First-principles data

Formula  Case  Functional  Normal kinetic energy of TiF at 10.41 fs [eV]  Normal kinetic energy of TiF at 22.28 fs [eV]  Normal kinetic energy of TiF at 35.51 fs [eV]  Normal kinetic energy of TiF at 50.51 fs [eV]  Normal kinetic energy of TiF at 70.16 fs [eV]  Normal kinetic energy of TiF at 92.61 fs [eV]
TiN(100) with each replaced N exchanged for 3 F, 1.4 per nm², starting from the bare surface  recoil ejection of TiF from the surface, outward normal recoil of the entire TiF group, E = 8.397 eV (4 Ti-N + 1 Ti-F bonds to the substrate, Ti depth 1.79 Å from the topmost atom), 0.71 nm² lateral cell, 0 K, 1 trajectory  r2SCAN molecular dynamics  7.70  6.13  4.31  2.83  1.86  1.33